First-principles data

## Hf2Ti3Rh (R-3m), neutral Ti-on-Hf antisite, 24-atom cell
PBEsol results
density of states within about 0.4 eV of the Fermi level: 1.256 states/eV per atom

## hexagonal Zr₃N₂S (P6₃/mmc), sulfur-site carbon, on 1 of 6 sublattice sites
LDA results
density of states within about 0.4 eV of the Fermi level: 0.364 states/eV per atom

## tetragonal AgCuIn₂Te₄ (I4̄2m)
PET-OMat-S (machine-learned potential) results
shear modulus (Hill average): 15.39 GPa
Young's modulus (Hill average): 40.90 GPa
elastic constant C11: 52.76 GPa
elastic constant C12: 34.22 GPa
elastic constant C13: 33.35 GPa
elastic constant C33: 50.88 GPa

## CsSnS3, (110) film, about 7 Å thick, with O for the outermost S
HISS results
calculated smallest direct gap: 3.629 eV

## Pt5PbSi (P4/mmm), Bi substituting for Si, 1 in 4
MACE-MPA-0 (machine-learned potential) results
substitution energy: 3.6 eV

## tetragonal Cr₅Ir (P4/mmm), (110) surface, 4.0 Å thick
SevenNet-l3i5 (machine-learned potential) results
surface energy: 2.9 J/m2

## tetragonal YAu₂Al₂ (I4/mmm), (100) surface, 4.1 Å thick
HSE06 results
work function: 4.5 eV

## trigonal Mg₃La₃PdAu₂ (P31m)
PBEsol results
density of states within about 0.4 eV of the Fermi level: 0.858 states/eV per atom

## BaMgAgGa (R3m)
r2SCAN results
volume: 28 Å³/atom

## cubic Sr₂ZrMnO₆ (Fm3̄m)
LDA+U results
remark: not the ground state
largest spin moment on one atom: 2.882 μB

## Na3InCl6 (R-3), Se substituting for Cl, 1 in 18
PBEsol results
calculated gap between filled and empty levels: 0.429 eV

## D011 NiAl₃, (001) surface, 9.6 Å thick
BEEF-vdW results
remark: doubtful: it includes the strain energy of another functional's geometry
surface energy: 1.5 J/m2

## orthorhombic K₂CdO₂ (Pbcn), potassium-site cesium, on 1 of 16 sublattice sites
HSE06 results
calculated widest gap near the Fermi level: 2.687 eV
calculated gap between filled and empty levels: 2.687 eV

## monoclinic Rh₂CuAl₈ (C2/m), aluminum-site silicon (13-fold site), on 1 of 24 sublattice sites
r2SCAN results
density of states within about 0.4 eV of the Fermi level: 0.250 states/eV per atom

## monoclinic Ba₂Pt₆SnGe (C2/m), neutral hydrogen interstitial, periodic cell with 30 atoms
AM05 results
density of states within about 0.4 eV of the Fermi level: 0.350 states/eV per atom

## tetragonal TiNbAu (P4/nmm), (100) surface, 8.3 Å thick
r2SCAN results
surface energy: 2.1 J/m2

## tetragonal ordered Sn₀.₄Ge₀.₆ (I4₁)
LAK results
density of states within about 0.4 eV of the Fermi level: 0.029 states/eV per atom

## TaW3Se5Te3 (P3m1), neutral Se vacancy (site 2 of 5), 48-atom cell, from the pure elements
MACE-MPA-0 (machine-learned potential) results
remark: doubtful: it includes the strain energy of another functional's geometry
defect formation energy: 2.8 eV

## orthorhombic MgCd₂CuO₄ (Cmmm)
PBEsol results
remark: doubtful: the gap is so narrow that the bands may be inverted
hole mass (harmonic mean over directions): 1.318 m_e

## tetragonal Sr₂AgCu₃As₄ (P4̄m2), neutral silver-on-copper antisite defect (4-fold site), periodic cell with 30 atoms
r2SCAN results
mean outward shift of the defect site's first shell of neighbours: 0.123 Å
largest shift of a host atom: 0.126 Å

## BiSbTe2Se, sheet
PBEsol+D3 results
ionization energy: 5.2 eV

## orthorhombic Pb₃TeO₄I₂ (Amm2), (010) surface, 5.7 Å thick
HISS+SOC results
calculated band gap: 3.0 eV

## trigonal Y₃Sb₂Se (P3̄m1), (112̄0) surface, 4.2 Å thick
r²SCAN+D3(BJ)-ATM results
calculated band gap: 0.0 eV

## monoclinic Cu₁₁Sb₃ (Pm), neutral antimony vacancy defect (site 1 of 3), Cu-rich environment, 28 atoms per supercell
r2SCAN results
defect formation energy: 1.6 eV